{"formula": "W(110) with one top-layer W atom replaced by Ag", "xc": "rev-vdW-DF2", "remark": "this method missed its lab check on pure metals", "substitutional formation energy E_form (Ag supplied by solid silver, W removed to solid tungsten) [eV]": 0.46, "ΔE_seg (this site minus the equivalent site at 4.4 Å depth) [eV]": -1.92}
{"formula": "an isolated pair of neutral O and Ti atoms", "case": "lowest electronic state found, head-on collision, by centre-of-mass energy", "xc": "scalar-relativistic MP2", "remark": "not checked against measurements", "r_min at 1 eV [Å]": 1.192, "r_min at 3 eV [Å]": 1.158, "r_min at 10 eV [Å]": 1.068, "r_min at 30 eV [Å]": 0.922, "r_min at 100 eV [Å]": 0.731, "r_min at 300 eV [Å]": 0.556}
{"formula": "an O vacancy with added F near the interface of amorphous Al2O3 on bixbyite In2O3(001)", "case": "0.1 Å into the amorphous Al2O3 from interface 1", "xc": "DFT-r2SCAN", "remark": "one site in one model; shallow levels aren't counted", "charge state stable throughout the bixbyite In2O3 bandgap [e]": 1}
{"formula": "Si(100)-2×1 with the dangling bond of every dimer atom saturated by one F", "case": "etch step (*Si)CF3 + HF(g) → *SiF + CHF3(g) (HF breaking the last C-Si back bond; once the site has reacted with 2 F2; C in place of the reacting Si atom), simulation box with 1.18 nm² in-plane area", "xc": "RPBE//r2SCAN+rVV10", "remark": "not checked against measurements; may include the relief of strain in an etched pit", "ΔE (separated reactants → separated products) [eV]": -1.96, "energy change on forming the adsorbed products from the separated reactants [eV]": -1.74, "energy required to desorb the volatile reaction product [eV]": -0.22}
{"formula": "decomposition of adsorbed SiH3OC(CH3)(CHC(CH3)(O)) to adsorbed SiH2OC(CH3)(CHC(CH3)(O)) and adsorbed H on the Ru/Si-terminated (110) face of RuSi in the CsCl structure", "xc": "harmonic transition-state theory on optB88-vdW//rev-vdW-DF2", "remark": "the same calculation in rev-vdW-DF2 missed its lab check on barriers; it probably has a faster way to split", "log10 of the reverse rate constant in s⁻¹ at 300 °C, per site at unit coverages": 10.1, "log10 of the reactive sticking coefficient at 300 °C": 0.0}
{"formula": "HfO2/Ga-terminated GaAs(001)", "case": "model's 24 Hf atoms bonded to six O in the amorphous HfO2 in a stack", "xc": "PBEsol on HSE06 geometries", "remark": "atoms' shifts narrowly missed their lab check; one small model of the interface; the frozen core made Hf's shifts 21% too large in test molecules", "average initial-state binding-energy shift ΔE_B of the Hf 4f level from its mean in the interior of the amorphous HfO2 [eV]": -0.04, "lowest initial-state shift ΔE_B of the Hf 4f level relative to its mean in the interior of the amorphous HfO2 [eV]": -0.58, "upper end of the range of initial-state Hf 4f binding-energy shifts from the average line inside the a-HfO2 [eV]": 0.37}
{"formula": "CH2OH* → HCHO* + H* on Co(0001)", "xc": "optB88-vdW//rev-vdW-DF2", "remark": "not checked against measurements", "ΔE_r (each adsorbed species calculated separately) [eV]": -0.46}
{"formula": "ZnInGaO4", "sg": "R3m", "case": "Ge on Ga's site, ordered model, charge +1, no free-carrier scattering, 1e20 defects/cm³, averaged over directions", "xc": "r2SCAN + T-matrix and Boltzmann transport", "remark": "this method missed its lab check on dopants that give free carriers; the defect's scattering is probably a little low; the real, disordered material conducts heat much less well", "lattice thermal conductivity κ_L at room temperature for a boundary mean free path of 20 nm [W m-1 K-1]": 5.64, "lattice thermal conductivity κ_L at room temperature for a boundary mean free path of 100 nm [W m-1 K-1]": 10.2, "lattice thermal conductivity κ_L at room temperature for a boundary mean free path of 1000 nm [W m-1 K-1]": 17.3}
{"formula": "LiCo6Ge6", "sg": "P6/mmm, hexagonal", "case": "r2SCAN-relaxed structure", "xc": "PBEsol + Boltzmann transport with a constant relaxation time", "remark": "the same calculation in r2SCAN missed its lab check on Hall coefficients for a constant mean free path; the mean Hall coefficient's sign depends on the scattering that is assumed; so anisotropic that a polycrystal's value can lie far from the mean", "ordinary low-field Hall coefficient R_H for B ∥ a at 295 K (negative for electrons) [×10⁻¹⁰ m³/C]": -0.777, "initial slope dρ_H/dB of the ordinary Hall resistivity at 295 K for B ∥ c (negative if electron-like) [×10⁻¹⁰ m³/C]": -8.88, "ordinary ⟨R_H⟩ (295 K, B → 0, orientation average) [×10⁻¹⁰ m³/C]": -3.48}
{"formula": "second transition state in the aqueous cleavage of the Si-Si bond of Si(SiH3)F2-SiH3 (a cluster model of silicon) by F⁻ with NH4⁺", "case": "3 further explicit waters, etchant at 1 mol/L, its parts already together, associative path; at this point: Si-O forms and Si-Si breaks", "xc": "ωB97M-V/SMD//B3LYP-D4", "Wiberg bond index of the Si–Si bond to the leaving group": 0.11, "IAO atomic charge at the Si centre [e]": 1.61, "IAO atomic charge on the departing Si atom [e]": -0.27, "Wiberg bond index of the forming Si–O bond": 0.06}
{"formula": "gas-phase reaction Si(nPr)Cl3 → Si(nPr)Cl2 + Cl", "xc": "ωB97M(2)//PBE0-D3(BJ)", "reaction enthalpy for bond cleavage at 298 K [kJ/mol]": 470.6}
{"formula": "α-cristobalite SiO2(101) surface with 4.9 F atoms per nm²", "case": "Al atom (bonded to 3 Cl, and to F of the surface) of intact adsorbed AlCl3, coverage = 0.61/nm2", "xc": "PBEsol ΔSCF on r2SCAN+rVV10 geometries", "remark": "not checked against measurements", "Al 2p3/2 core-level shift with respect to Al bound to 3 Cl atoms in gaseous AlCl3 [eV]": -1.15}
{"formula": "reaction Ru(dmpd)* → Ru(CH3C(CH)CHC(CH2)CH3)* + H* on Ru(10-15)", "case": "dmpd: 2,4-dimethylpentadienyl", "xc": "harmonic transition-state theory on RPBE//rev-vdW-DF2", "log₁₀ of the forward rate constant k_f (s⁻¹) at 200 °C": 2.3, "log₁₀ of the forward rate constant k_f (s⁻¹) at 300 °C": 4.1, "log₁₀ of the forward rate constant k_f (s⁻¹) at 400 °C": 5.5, "log10 of the reverse rate constant in s⁻¹ at 300 °C, per site at unit coverages": -0.2}
{"formula": "gas-phase reaction Sc(NHMe)3 → ScH(NHMe)2 + HN=CH2", "xc": "r2SCAN-D4//PBE0-D3(BJ)", "remark": "not checked against measurements; the saddle lies below the separated products", "single-step enthalpy barrier at 298 K [kJ/mol]": 128.7}
{"formula": "gas-phase reaction [ZnCl(SH)]2 → 2 ZnCl(SH)", "xc": "a collision-limit estimate on CCSD(T)//PBE0-D3(BJ)", "remark": "not checked against measurements", "log10(k∞,max/s⁻¹) at 200 °C": 7.6, "log10(k∞,max/s⁻¹) at 300 °C": 9.5, "log10(k∞,max/s⁻¹) at 400 °C": 10.8}
{"formula": "pristine TiN (100) facet", "case": "S atom (bonded to H and C, and to Ti of the surface) of intact adsorbed HexSH, coverage = 0.86/nm2", "xc": "RPBE ΔSCF on r2SCAN+rVV10 geometries", "remark": "its lab check passed, but had no case like this", "S 2p3/2 core-level binding energy (CLBE, Fermi-level reference, aligned to one measured peak) [eV]": 164.27}
{"formula": "tetragonal (P42/nmc) HfO2 with Gd on 6.25% of the cation sites and F on 3.12% of the anion sites", "case": "stress-free, one quasi-random Hf30Gd2O62F2 cell", "xc": "r2SCAN+rVV10", "remark": "this method missed its lab check; the tetragonal cell is distorted, and is tetragonal only on average", "tr(ε^S)/3 (static, relative)": 48.2, "lowest principal static dielectric constant at constant strain": 19.0, "middle principal static relative permittivity at fixed strain": 50.3, "ε_max^S (static, largest principal value)": 75.2}
{"formula": "Fe", "sg": "Im-3m, cubic", "case": "H interstitial migration, FM, at the highest saddle point for 3D diffusion, H coordinated by 5 Fe", "xc": "RPBE", "Bader charge on H [e]": -0.37, "H Bader volume [Å^3]": 3.2, "H magnetic moment [Bohr magnetons]": 0.02, "defect-induced change in the total magnetic moment [Bohr magnetons]": 0.3}
{"formula": "AuAl", "sg": "P2_1/m, monoclinic", "case": "randomly distributed substitutional Au on Al sites, c = 6.0/100 per lattice site, or 12% relative to Al sites only", "xc": "DFT-PBEsol", "remark": "the perfect host distorts too; a cell changed shape, which a film might not allow", "typical nearest-neighbour Al–Al separation [Å]": 2.91, "typical nearest-neighbor distance from Al to Au [Å]": 2.57, "typical nearest-neighbour Au–Au separation [Å]": 2.83}
{"formula": "a shorted capacitor of tetragonal (P4mm) BaTiO3 (001) between Pt(001) electrodes", "case": "21 cation planes thick, ending in BaO, fcc Pt strained to fit the film, abrupt single-domain model, planes counted from the interface that the polarization points away from", "xc": "r2SCAN+rVV10", "remark": "not checked against measurements", "layer-resolved density of states at E_F for cation layer 7 [per eV per cation]": 8.1e-07, "layer-resolved density of states at E_F for cation layer 8 [per eV per cation]": 8.5e-06, "layer-resolved density of states at E_F for cation layer 9 [per eV per cation]": 5.5e-08, "layer-resolved density of states at E_F for cation layer 10 [per eV per cation]": 6.3e-07, "layer-resolved density of states at E_F for cation layer 11 [per eV per cation]": 4.2e-09, "layer-resolved density of states at E_F for cation layer 12 [per eV per cation]": 2e-07}
{"formula": "the aqueous cleavage of the Si-O bond of Si(OH)3-OZr(OH)3 (a cluster model of a silicate of Zr) by acid hydrolysis with H3O⁺", "case": "3 further explicit waters, etchant at 1 mol/L, associative path", "xc": "B3LYP-D4/C-PCM", "remark": "this method missed its lab check; the metal has fewer neighbors than in many solids, so may react far more easily than its film; the metal may hold too few waters; forms with a further bridge, which can be much lower, were left out", "ΔG at 25 °C from the lower to the upper of the two points defining the ωB97M-V barrier [kJ/mol]": 91.8}
{"formula": "reaction GaCl(OH2)(g) + e⁻ → GaCl⁻(g) + H2O⁺(g) + e⁻", "xc": "ωB97M-V//ωB97X-D3(BJ)", "remark": "not checked against measurements", "minimum energy thermochemically required for the reaction at 0 K [eV]": 12.62}
{"formula": "layered hexagonal AlN alloyed with Lu (16.7% of the cation sublattice), flat layers imposed", "case": "Al40Lu8N48 SQS supercell, one configuration, coherent with wurtzite (0001) at +2% biaxial strain", "xc": "DFT (LDA)", "remark": "not checked against measurements", "a-axis lattice constant [Å]": 3.252, "c lattice parameter [Å]": 4.398}
{"formula": "gas-phase reaction P(NEtMe)3 + H2O → P(NEtMe)2(OH) + HNEtMe", "xc": "r2SCAN-D4//PBE0-D3(BJ)", "remark": "not checked against measurements; the barrier from the reactants' complex may be much higher", "single-step enthalpy of the transition state relative to separated reactants at 298 K [kJ/mol]": 111.3}